adsorbate-free Cu(100) surface, ordered monolayer of the phosphonic acid C8H19O3P (R-PO(OH)2 → RPO3H* + ½ H2, R = octyl), 5.26 × 10¹⁴ molecules/cm², 2 per cell by r²SCAN+rVV10 on rev-vdW-DF2 geometries (remark: not checked against measurements) -> work function of the uncoated surface 4.66 eV
pristine (100) face of TiN, ordered monolayer of the phosphonic acid C18H39O3P (R-PO(OH)2 → RPO3* + H2, R = octadecyl), 3.74 × 10¹⁴ molecules/cm², 1 per cell by optB88-vdW on rev-vdW-DF2 geometries (remark: not checked against measurements; noisy by about 0.05 eV) -> work function of the uncoated surface 3.20 eV
adsorbate-free Ru(0001) surface, ordered monolayer of the phosphonic acid C8H19O3P (R-PO(OH)2 → RPO3H* + ½ H2, R = octyl), 3.17 × 10¹⁴ molecules/cm², 1 per cell by optB88-vdW on rev-vdW-DF2 geometries (remark: not checked against measurements; noisy by about 0.05 eV) -> work function of the uncoated surface 5.32 eV
bare W(110), ordered monolayer of the sulfonic acid C12H26O3S (R-SO3H → RSO3* + ½ H2, R = dodecyl), 4.72 molecules per nm², 1 per cell by optB88-vdW on rev-vdW-DF2 geometries (remark: not checked against measurements; noisy by about 0.05 eV) -> work function of the uncoated surface 5.07 eV
adsorbate-free Ta(110) surface, ordered monolayer of the phosphonic acid C18H39O3P (R-PO(OH)2 → RPO3H* + ½ H2, R = octadecyl), 3.72 × 10¹⁴ molecules/cm², 2 per cell by optB88-vdW on rev-vdW-DF2 geometries (remark: not checked against measurements; noisy by about 0.05 eV) -> work function of the uncoated surface 4.99 eV
adsorbate-free Mo(110) surface, ordered monolayer of the carboxylic acid C3H6O2 (R-COOH → RCOO* + ½ H2, R = ethyl), 4.77 × 10¹⁴ molecules/cm², 1 per cell by rev-vdW-DF2 (remark: not checked against measurements) -> work function of the uncoated surface 4.85 eV